First-principles data

F-loss channel forming ReO⁻ in DEA to gaseous ReOF / r2SCAN-D4//ωB97X-D3(BJ) (remark: not checked against measurements) / thermodynamic threshold (T = 0 K): 4.60 eV
atomic Cl adsorbed on bare zinc-blende ZnS(110), at an adsorbate coverage of 0.82 per square nanometre / r2SCAN+rVV10 (remark: the gap nearly closes, so it's sensitive to the cell and method) / adsorption-induced deformation energy of the surface: 0.54 eV / interaction energy between the distorted adsorbate and distorted surface: -2.01 eV / dispersion component of the adsorption energy from the nonlocal correlation functional: -0.12 eV / ΔE$_{ZPE}$ on adsorption: 0.02 eV / maximum adsorbate vibrational wavenumber (harmonic approximation): 313 1/cm